First-principles data

Q: What does PBEsol give for the band of the torsion of OH bonded to Si (mixed with the bend of SeH bonded to Hf; one mode per cell) at the reacting site after the step O-HfCl3* + H2Se → O-HfCl2(SeH)* + HCl (earlier: HfCl4 binds at O-H and loses Cl as HCl) on SiO₂(101) (α-cristobalite, 4.9 single silanols/nm²) (1.6 nm² cell) (remark: not checked against measurements; the product may have lower forms; less sure, as it couples to atoms that were held)?
A: The infrared intensity per cell for polarization perpendicular to the surface is 0.0 km/mol.